With r²SCAN, we obtain for BiNa2LaS4 (P-1, No. 2) (under uniaxial strain of -1% in the [001] direction) a reciprocal of the direction-averaged inverse hole effective mass of 0.970 m0, an E_strained − E_unstrained of 0.510 meV atom⁻¹ and a uniaxial stress (+ tensile, − compressive) of -0.639 GPa.
With r²SCAN, we obtain for SnMgP2O8 (C2/m, No. 12) (-1% biaxial strain parallel to (010)) a CBM effective mass of 0.57 m0.
Calculations on alpha-Ga4GeO8 (under uniaxial strain of +3% in the [010] direction) with HSE06 yield a theoretical E_g of 4.03 eV.
With PET-OMat-S (machine-learned potential), we obtain for Al3Co2 (P-3m1, No. 164) a formation energy of -0.45 eV per atom.
Calculations on Al4In2As3P3 (P3m1, No. 156) (+1.5% biaxial strain parallel to (0001)) with HSE06 yield a CBM effective mass of 0.36 m0.
Calculations on SrBr2 (R-3m, No. 166) with rev-vdW-DF2 yield a CBM effective mass of 0.33 m0.
With r²SCAN, we obtain for ZrMg2Ga (I4/mmm) a V/N of 20.5 Å^3/atom.
With HSE06+D3(BJ), we obtain for C18H16N4O2 (P-1, No. 2) (under 2 GPa) (remark: doubtful) a CBM effective mass of 8.04 m0.